BEEF-vdW predicts that TaTi3P4 [C2, monoclinic] (under 16 GPa) has an average DOS within approximately ±0.2 eV of the Fermi level of 0.879 states/eV per atom.

HSE06 hybrid DFT predicts that InPbSb [P63mc, hexagonal] ((0001)-plane biaxial strain: -3%) has an average DOS within approximately ±0.2 eV of the Fermi level of 0.304 states/eV per atom.

DFT-LDA predicts that HfZr3Ni2Ge2Si2 [Cm] (-4.5% biaxial strain in the (010) plane) (remark: doubtful: the average over energy may be far from the value at the Fermi level itself, and can even change the other way) has an average DOS within approximately ±0.2 eV of the Fermi level of 0.466 states/eV per atom.

r2SCAN meta-GGA predicts that RuCo5 [Cmmm, orthorhombic] has an average DOS within approximately ±0.2 eV of the Fermi level of 0.691 states/eV per atom, a spin polarization around the Fermi energy of -51.12 %, a shear modulus (VRH average) of 87.65 GPa, a Hill-averaged Young's modulus of 231.5 GPa, a largest local magnetic moment (spin contribution) of 2.014 Bohr magnetons and a Hill-averaged Poisson ratio of 0.321.

HISS predicts that RhPt5Ag4 [P4/mmm, tetragonal] has an average DOS within approximately ±0.2 eV of the Fermi level of 0.362 states/eV per atom.

r2SCAN meta-GGA gives CrSeO6 [P4/mmm, tetragonal] an average DOS within approximately ±0.2 eV of the Fermi level of 0.459 states/eV per atom.

LDA (VWN) predicts that FeAl6Ge2 [P-62m, hexagonal] has an average DOS within approximately ±0.2 eV of the Fermi level of 0.287 states/eV per atom.

DFT (PBEsol) gives Sr2Zn4Ga3Sn [P-4m2] (+2.4% biaxial strain in the (110) plane) an average DOS within approximately ±0.2 eV of the Fermi level of 0.351 states/eV per atom, an energy relative to the unstrained structure of 7.375 meV/atom and an average of the two in-plane principal stresses (tension taken as positive) of 2.362 GPa.

HSE06 hybrid DFT gives CsHfBr3 [P63/mmc, hexagonal] an average DOS within approximately ±0.2 eV of the Fermi level of 0.331 states/eV per atom.

DFT (PBEsol) gives ZrNbSi2As2 [P4mm, tetragonal] an average DOS within approximately ±0.2 eV of the Fermi level of 0.256 states/eV per atom, a shear modulus (VRH average) of 99.73 GPa, a Hill-averaged Young's modulus of 244.5 GPa, an elastic tensor component C11 of 260.4 GPa, an elastic tensor component C12 of 88.40 GPa and an elastic tensor component C13 of 85.41 GPa.

HSE06 hybrid DFT predicts that Ti2Cu3Ga [Cmmm, orthorhombic] has an average DOS within approximately ±0.2 eV of the Fermi level of 0.381 states/eV per atom, a spin polarization around the Fermi energy of -7.10 % and a largest local magnetic moment (spin contribution) of 1.202 Bohr magnetons.

DFT-LDA predicts that BaSnBi2 [Cmcm, orthorhombic] ((100)-plane biaxial strain: +3%) has an average DOS within approximately ±0.2 eV of the Fermi level of 0.491 states/eV per atom.